First-principles data

crystal & system & theory & remark & result \\
\hline
non-crystalline In–Ga–Zn oxide with [In]:[Ga]:[Zn] = 4:1:1 & O atom (neighbours In at 2.13 Å (which has 5 O), In at 2.17 Å (6 O), In at 2.19 Å (5 O), In at 2.19 Å (6 O); 2.37 Å from the defect) at an O vacancy holding one H (charge +1; as H on metal; the missing O was bonded to 4 In; nearest metals In at 2.0 Å, In at 2.3 Å, In at 2.6 Å, In at 2.6 Å and In at 3.5 Å) & LAK on r²SCAN geometries & such values missed their lab check; a learned potential made the glass & ¹⁷O quadrupolar coupling constant C_Q 1.64 MHz; electric field gradient asymmetry parameter 0.51 \\
non-crystalline In–Ga–Zn oxide with [In]:[Ga]:[Zn] = 2:1:1 & O atom (bonded to 3 In at 2.07 to 2.14 Å), defect-free, quenched sample 3 & r²SCAN with semicore states & such values missed their lab check; a learned potential made the glass & ¹⁷O quadrupolar coupling constant C_Q 5.29 MHz \\
non-crystalline In–Ga–Zn oxide with [In]:[Ga]:[Zn] = 2:1:3 & O atom (bonded to 1 In and 3 Zn; 3.35 Å from the defect) at interstitial H (charge +1; as a hydroxyl; nearest metals In at 2.3 Å, Zn at 2.5 Å, In at 2.6 Å, Zn at 3.0 Å and In at 3.1 Å) & HSE06 on r²SCAN geometries & such values missed their lab check; a learned potential made the glass & ¹⁷O quadrupolar coupling constant C_Q -2.37 MHz \\
amorphous Ga-Zn oxide (Ga:Zn = 2:1) & O atom (bonded to 3 Ga and 1 Zn; 2.96 Å from the defect) at interstitial H (charge +1; as a hydroxyl; nearest metals Ga at 2.4 Å, Ga at 2.5 Å, Zn at 2.8 Å, Zn at 2.9 Å and Zn at 3.3 Å) & HSE06 on r²SCAN geometries & such values missed their lab check; a learned potential made the glass; includes a lasting rearrangement of the glass & ¹⁷O quadrupolar coupling constant C_Q 2.57 MHz \\
amorphous InGaZnO₄ (a-InGaZnO₄) & O atom (bonded to 2 In and 1 Ga; 2.48 Å from the defect) at interstitial H (charge -1; as H on metal; nearest metals In at 1.7 Å, Ga at 1.9 Å, Ga at 2.9 Å, In at 3.4 Å and In at 3.5 Å) & r2SCAN & such values missed their lab check; a learned potential made the glass; usually not the lowest form at this charge & ¹⁷O quadrupolar coupling constant C_Q 5.62 MHz; electric field gradient asymmetry parameter 0.35 \\
In-Zn-O in the amorphous phase (In:Zn at. ratio 1:5) & O atom (bonded to 4 Zn at 1.93 to 2.01 Å), defect-free, quenched sample 1 & r2SCAN & such values missed their lab check; a learned potential made the glass & ¹⁷O quadrupolar coupling constant C_Q -1.60 MHz; electric field gradient asymmetry parameter 0.71 \\
Ga-Zn-O in the amorphous phase (Ga:Zn at. ratio 1:5) & O atom (bonded to 4 Zn; 3.01 Å from the defect) at an O vacancy holding two H (charge +2; as one H on metal and a hydroxyl; the missing O was bonded to 4 Zn; nearest metals Zn at 2.1 Å, Zn at 2.2 Å, Zn at 2.3 Å, Zn at 2.8 Å and Zn at 3.7 Å) & LAK on r²SCAN geometries & such values missed their lab check; a learned potential made the glass & ¹⁷O quadrupolar coupling constant C_Q -2.45 MHz \\
non-crystalline In–Ga–Zn oxide with [In]:[Ga]:[Zn] = 3:2:1 & O atom (bonded to 3 In; 2.83 Å from the defect) at an O vacancy holding one H (charge +1; as H on metal; the missing O was bonded to 3 In and 1 Ga; nearest metals Ga at 2.1 Å, In at 2.2 Å, In at 2.3 Å, In at 2.6 Å and Zn at 3.6 Å) & LAK on r²SCAN geometries & such values missed their lab check; a learned potential made the glass & ¹⁷O quadrupolar coupling constant C_Q 3.98 MHz \\
In-Zn-O in the amorphous phase (In:Zn at. ratio 5:1) & O atom (bonded to 2 In and 1 Zn; 2.77 Å from the defect) at an O vacancy holding one H (charge +1; as H on metal; the missing O was bonded to 1 In and 2 Zn; nearest metals In at 1.8 Å, Zn at 2.1 Å, Zn at 2.7 Å, In at 3.6 Å and In at 3.6 Å) & HSE06 on r²SCAN geometries & such values missed their lab check; a learned potential made the glass & ¹⁷O quadrupolar coupling constant C_Q 5.27 MHz \\
In-Zn-O in the amorphous phase (In:Zn at. ratio 1:3) & O atom (bonded to 1 In and 3 Zn; 3.21 Å from the defect) at an O vacancy holding two H (charge 0; as two H on metals; the missing O was bonded to 2 In and 2 Zn; nearest metals Zn at 1.9 Å, Zn at 2.3 Å, In at 2.4 Å, In at 2.6 Å and Zn at 2.7 Å) & HSE06 on r²SCAN geometries & such values missed their lab check; a learned potential made the glass; includes a lasting rearrangement of the glass & ¹⁷O quadrupolar coupling constant C_Q -1.91 MHz \\
non-crystalline In–Ga–Zn oxide with [In]:[Ga]:[Zn] = 4:2:3 & O atom (bonded to 1 In and 2 Ga; 3.40 Å from the defect) at interstitial H (charge +1; as a hydroxyl; nearest metals Zn at 2.5 Å, In at 2.6 Å, Ga at 2.6 Å, In at 3.3 Å and Ga at 3.4 Å) & r2SCAN & such values missed their lab check; a learned potential made the glass; includes a lasting rearrangement of the glass & ¹⁷O quadrupolar coupling constant C_Q 6.06 MHz; electric field gradient asymmetry parameter 0.15 \\
amorphous In-Ga-Zn oxide (In:Ga:Zn = 5:1:6) & O atom (bonded to 1 In and 2 Zn; 3.18 Å from the defect) at interstitial H (charge +1; as a hydroxyl; nearest metals Zn at 2.5 Å, In at 2.6 Å, In at 2.7 Å, In at 3.1 Å and Ga at 3.2 Å) & HSE06 on r²SCAN geometries & such values missed their lab check; a learned potential made the glass & ¹⁷O quadrupolar coupling constant C_Q 4.46 MHz \\